When MnZnPCl (space group R3m) is calculated with PBE+D3(BJ) (remark: not the ground state), the lattice constant a is 3.968 Å, the lattice constant c is 19.53 Å, the density is 3.494 g/cm³, the mean distance to the nearest neighbour is 2.353 Å and the mean spacing of the layers is 6.509 Å.
When the (100) surface of CoFe (space group Cmmm) (4.2-Å-thick slab) is calculated with DFT-r2SCAN, the net moment is 2.43 μB/atom.
When the (10-10) surface of Zr2NbN3 (space group P-3m1) (8.3-Å-thick slab) is calculated with PET-OMat-S (machine-learned potential), the surface energy is 2.20 J/m2.
When the (001) surface of Zr3CN2 (space group I4/mmm) (14.0-Å-thick slab) is calculated with DFT-PBE, the work function is 2.48 eV.
When a neutral nitrogen vacancy (VN) in Nb3CN2 (space group P-6m2) (supercell of 24 atoms) is calculated with r²SCAN+D3(BJ), the density of states within about 0.4 eV of the Fermi level is 0.329 states/eV per atom.
When silicon on the gallium site (SiGa) in In3GaSe3S (space group P3m1) (1 of 4 replaced) is calculated with PBE+D3(BJ) (remark: doubtful), the calculated widest gap near the Fermi level is 0.201 eV.
When a sheet of In8Te2Se5S (space group Pm) (1-layer slab) is calculated with PBE+D3(BJ), the cleavage energy is 0.30 J/m2.
When lead metagermanate (space group C2/m) is calculated with DFT-PBEsol, the shortest distance between two atoms is 1.834 Å.
We ran DFT-PBE on TaMo7N8 (space group P3m1) and found that its lattice constant a is 5.761 Å and its lattice constant c is 5.693 Å.
When SnSiGe2 (space group P3m1) is calculated with PET-OMAD-S (machine-learned potential), the energy of mixing from SnSi3 and SnGe3 in the P3m1 structure is 2.522 meV/atom.
We ran HSE06@PBE on the (010) surface of GeSiO4 (space group Cmmm) (12.3-Å-thick slab) and found that its electron affinity is 5.08 eV.
We ran DFT-r2SCAN on Cd2Sn2As3P (space group C2) and found that its density is 5.394 g/cm³, its mean distance to the nearest neighbour is 2.578 Å, its lattice constant a is 13.35 Å, its lattice constant b is 6.104 Å, its lattice constant c is 6.074 Å and its β of the conventional cell is 116.8 °.